Computed values

With DFT-r2SCAN, we obtain for In4NP3 (space group Amm2) a lowest optical-branch frequency at the BZ center (negative for an imaginary mode) of 50.98 cm^-1.
Calculations on Al2Pd (space group Fm-3m) with r2SCAN-L yield an electronic density of states near the Fermi level (within about 0.2 eV) of 0.389 states/eV per atom and a mean carrier speed at the Fermi energy of 10.53 10⁵ m/s.
Calculations on PbSn2S2I2 (space group C2/m) with DFT-r2SCAN yield a formation energy of -0.63 eV atom⁻¹.
Calculations on Sc2Co3Ga (space group R-3m) (+1% uniaxial strain along [1-100], other dimensions held) with TASK yield an electronic density of states near the Fermi level (within about 0.2 eV) of 1.125 states/eV per atom.
Calculations on ordered Sn0.25Si0.25Ge0.5 (space group R3m) (P = 2 GPa) with DFT-HSE06 yield a computed smallest valence-to-conduction band gap at the same k-point of 0.377 eV.
Calculations on L12 Ni3Cr (space group Pm-3m) (uniaxial strain ε = -1% along [001]) with MS-PBEl yield an electronic density of states near the Fermi level (within about 0.2 eV) of 0.961 states/eV per atom, a mean carrier speed at the Fermi energy of 2.113 10⁵ m/s, a spin polarization near the Fermi level of 72.91 %, a largest local magnetic moment (spin contribution) of 2.582 Bohr magnetons, a ΔE vs. the undeformed cell of 0.479 meV per atom and a longitudinal stress in uniaxial tension (+) or compression (−) of -1.901 GPa.
Calculations on PdB3 (space group P-6m2) with WC yield an electronic density of states near the Fermi level (within about 0.2 eV) of 0.313 states/eV per atom and a mean carrier speed at the Fermi energy of 5.456 10⁵ m/s.
Calculations on TaScO4 (space group I-4m2) (uniaxial strain ε = -0.75% along [001]) with DFT (LDA) yield a mean atomic volume of 12.7 Å3/atom.
With r2SCAN+rVV10, we obtain for CdCN2 (space group C2/m) a formation energy of -0.07 eV atom⁻¹.
Calculations on WPt3 (space group I4/mmm) (at 5 GPa) with SG4 yield a computed band gap of 0.00 eV.
With WC, we obtain for AuCu6Si (space group P-6m2) (remark: doubtful) an electronic density of states near the Fermi level (within about 0.2 eV) of 0.336 states/eV per atom.
With PET-OMat-S (machine-learned potential), we obtain for Sn8Eu3Ca (space group P-3m1) a formation energy of -0.50 eV atom⁻¹.